| Formula | Symmetry | Case | Method | Remark | Result |
|---|---|---|---|---|---|
| trigonal WNbS2Se2 | No. 156 | neutral selenium-site vacancy (V_Se) (next to 3 W), 24-atom cell | GFN1-xTB (tight binding) | - | electronic density of states near the Fermi level (within about 0.4 eV) 0.582 states/eV per atom |
| rhombohedral NiCoTiSi3 | No. 160 | under -1% of biaxial strain in the (0001) plane (on the ordered crystal's own axes) | LAK | doubtful | electronic density of states near the Fermi level (within about 0.4 eV) 0.367 states/eV per atom |
| trigonal SnGe5 | No. 156 | neutral interstitial hydrogen atom (H_i), 24-atom cell | DFT (PBEsol) | doubtful | electronic density of states near the Fermi level (within about 0.4 eV) 0.156 states/eV per atom |
| ZnSiCS | - | sheet | DFT (PBE) | - | electronic density of states near the Fermi level (within about 0.4 eV) 0.218 states/eV per atom |
| monoclinic NbTaPdSe6 | No. 8 | - | r2SCAN+rVV10 | - | electronic density of states near the Fermi level (within about 0.4 eV) 0.176 states/eV per atom |
| D022 NbPd3 | I4/mmm | - | DFT (r2SCAN) | - | electronic density of states near the Fermi level (within about 0.4 eV) 0.464 states/eV per atom |
| hexagonal AgMo2KC2 | No. 187 | indium incorporated on the silver sublattice (In_Ag), 1 in 4 | DFT (PBE) | doubtful | electronic density of states near the Fermi level (within about 0.4 eV) 0.634 states/eV per atom |
| TaNb2C3 | P2/m | neutral C vacancy (site 2 of 4), 24-atom cell | DFT (PBEsol) | - | electronic density of states near the Fermi level (within about 0.4 eV) 0.350 states/eV per atom |
| monoclinic AlIn6 | No. 12 | neutral indium self-interstitial (In_i), 35-atom cell | DFT (PBE) | - | electronic density of states near the Fermi level (within about 0.4 eV) 0.443 states/eV per atom |
| tetragonal TlSr | No. 123 | under +2.4% of biaxial strain in the (001) plane | DFT (PBEsol) | - | electronic density of states near the Fermi level (within about 0.4 eV) 0.583 states/eV per atom |
| cubic Ba | No. 229 | - | r2SCAN+D3(BJ) | - | electronic density of states near the Fermi level (within about 0.4 eV) 1.290 states/eV per atom |
| orthorhombic NbTiSi4 | No. 38 | neutral niobium-site vacancy (V_Nb), 30-atom cell | DFT (r2SCAN) | - | electronic density of states near the Fermi level (within about 0.4 eV) 0.289 states/eV per atom |
| hexagonal PdCu2Rh3 | No. 189 | - | r2SCAN+rVV10 | - | electronic density of states near the Fermi level (within about 0.4 eV) 1.124 states/eV per atom; near-EF spin polarization -37.79 %; max. atomic spin moment ms 0.783 Bohr magnetons |
| AlTi2C MAX phase | - | boron incorporated on the carbon sublattice (B_C), 1 in 8 | DFT-LDA | - | electronic density of states near the Fermi level (within about 0.4 eV) 0.427 states/eV per atom |
| tetragonal Al2CoIr | No. 123 | gold incorporated on the cobalt sublattice (Au_Co), 25% Au | DFT-LDA | doubtful: the run may have ended in a false, metastable or unconverged electronic or spin state | electronic density of states near the Fermi level (within about 0.4 eV) 0.444 states/eV per atom; near-EF spin polarization 0.50 %; total magnetic moment per cell 0.209 Bohr magnetons; max. atomic spin moment ms 0.071 Bohr magnetons |
| rhombohedral Zr4C3N | No. 166 | - | DFT-LDA | - | electronic density of states near the Fermi level (within about 0.4 eV) 0.175 states/eV per atom |